formula, space group, theory, average volume per atom [Å^3/atom]
Li2ThBr6, P-31m, r2SCAN+rVV10+SOC, 29.2